DFT results

| compound | system | method | remark | result |
|---|---|---|---|---|
| amorphous gallium zinc oxide with an atomic Ga:Zn ratio of 1:1 | Zn atom (bonded to 4 O at 1.94 to 2.06 Å), defect-free, melt-quenched sample 6 | r²SCAN with semicore states | such values missed their lab check; a learned potential made the glass | ⁶⁷Zn quadrupolar coupling constant C_Q -15.1 MHz |
| amorphous mixed oxide of indium, gallium and zinc in the atomic proportions 1:3:6 | Zn atom (bonded to 4 O; 2.77 Å from the defect) at interstitial H (charge +1; as a hydroxyl; nearest metals Zn at 2.2 Å, Zn at 2.4 Å, Ga at 2.4 Å, In at 2.7 Å and Zn at 2.8 Å) | HSE06 on r²SCAN geometries | such values missed their lab check; a learned potential made the glass | ⁶⁷Zn quadrupolar coupling constant C_Q -15.8 MHz |
| amorphous mixed oxide of indium, gallium and zinc in the atomic proportions 2:1:3 | Zn atom (bonded to 4 O; 3.46 Å from the defect) at an O vacancy holding one H (charge +1; as H on metal; the missing O was bonded to 4 In; nearest metals In at 2.1 Å, In at 2.2 Å, In at 2.4 Å, In at 2.7 Å and Zn at 3.0 Å) | LAK on r²SCAN geometries | such values missed their lab check; a learned potential made the glass | ⁶⁷Zn quadrupolar coupling constant C_Q -26.1 MHz |
| amorphous InGaZnO4 (cooled at 3 K/ps) | Zn atom (bonded to 4 O; 2.49 Å from the defect) at interstitial H (charge +1; as a hydroxyl; nearest metals Ga at 2.4 Å, Zn at 2.5 Å, In at 2.6 Å, In at 3.1 Å and Zn at 3.1 Å) | HSE06 on r²SCAN geometries | such values missed their lab check; a learned potential made the glass | ⁶⁷Zn quadrupolar coupling constant C_Q -33.8 MHz |
| amorphous indium zinc oxide with an atomic In:Zn ratio of 1:2 | Zn atom (bonded to 4 O; 3.28 Å from the defect) at interstitial H (charge -1; as a hydroxyl; nearest metals Zn at 2.2 Å, Zn at 2.4 Å, Zn at 2.5 Å, In at 2.7 Å and In at 2.7 Å) | HSE06 on r²SCAN geometries | such values missed their lab check; a learned potential made the glass; metals trap two of the electrons, and in HSE06 such forms are almost never as stable as charge +1; includes a lasting rearrangement of the glass | ⁶⁷Zn quadrupolar coupling constant C_Q -14.6 MHz |
| amorphous mixed oxide of indium, gallium and zinc in the atomic proportions 1:2:1 | Zn atom (bonded to 4 O; to 5 O without the defect; 2.42 Å from the defect) at an O vacancy (charge +2; the missing O was bonded to 1 In, 2 Ga and 1 Zn; nearest metals In at 2.2 Å, Ga at 2.3 Å, Ga at 2.3 Å, Zn at 2.4 Å and Ga at 3.2 Å) | HSE06 on r²SCAN geometries | such values missed their lab check; a learned potential made the glass; includes a lasting rearrangement of the glass | ⁶⁷Zn quadrupolar coupling constant C_Q -24.0 MHz |
| amorphous mixed oxide of indium, gallium and zinc in the atomic proportions 1:4:1 | Zn atom (bonded to 4 O at 1.92 to 2.05 Å), defect-free, melt-quenched sample 6 | LAK on r²SCAN geometries | such values missed their lab check; a learned potential made the glass | ⁶⁷Zn quadrupolar coupling constant C_Q 24.0 MHz |
| amorphous Ga-Zn oxide (Ga:Zn = 5:1) | Zn atom (bonded to 4 O at 1.93 to 2.07 Å), defect-free, quenched sample 4 | LAK on r²SCAN geometries | such values missed their lab check; a learned potential made the glass | ⁶⁷Zn quadrupolar coupling constant C_Q 20.9 MHz |
| amorphous gallium zinc oxide with an atomic Ga:Zn ratio of 1:5 | Zn atom (with a share of the trapped electrons; neighbours O at 1.94, 2.04 and 2.08 Å; nearest metal Zn at 2.40 Å; 4.01 Å from the defect) at interstitial H (charge -1; as a hydroxyl; nearest metals Zn at 2.3 Å, Zn at 2.3 Å, Ga at 2.4 Å, Zn at 2.4 Å and Zn at 2.6 Å) | LAK on r²SCAN geometries | such values missed their lab check; a learned potential made the glass; it may ionize in a larger cell; metals trap two of the electrons, and in HSE06 such forms are almost never as stable as charge +1 | ⁶⁷Zn quadrupolar coupling constant C_Q -17.1 MHz; EFG tensor asymmetry 0.45 |
| amorphous gallium zinc oxide with an atomic Ga:Zn ratio of 2:1 | Zn atom (bonded to 5 O; to 6 O without the defect; 3.70 Å from the defect) at interstitial H (charge -1; as a hydroxyl; nearest metals Ga at 2.4 Å, Zn at 2.5 Å, Zn at 2.6 Å, Zn at 2.6 Å and Ga at 2.7 Å) | HSE06 on r²SCAN geometries | such values missed their lab check; a learned potential made the glass; metals trap two of the electrons; includes a lasting rearrangement of the glass | ⁶⁷Zn quadrupolar coupling constant C_Q 24.0 MHz |
| amorphous In-Zn oxide (In:Zn = 1:3) | Zn atom (bonded to 3 O; to 4 O without the defect; 2.67 Å from the defect) at an O vacancy holding one H (charge +1; as H on metal; the missing O was bonded to 4 Zn; nearest metals Zn at 1.9 Å, Zn at 2.0 Å, Zn at 2.1 Å, Zn at 2.7 Å and Zn at 3.4 Å) | HSE06 on r²SCAN geometries | such values missed their lab check; a learned potential made the glass; the sign means little, as η is near 1 | ⁶⁷Zn quadrupolar coupling constant C_Q -53.8 MHz |
| amorphous Ga-Zn oxide (Ga:Zn = 1:2) | Zn atom (bonded to 4 O; 3.32 Å from the defect) at an O vacancy (charge +2; the missing O was bonded to 1 Ga and 3 Zn; nearest metals Ga at 2.1 Å, Zn at 2.4 Å, Zn at 2.4 Å, Zn at 2.6 Å and Zn at 3.3 Å) | DFT (r2SCAN) | such values missed their lab check; a learned potential made the glass; includes a lasting rearrangement of the glass | ⁶⁷Zn quadrupolar coupling constant C_Q -22.3 MHz; EFG tensor asymmetry 0.38 |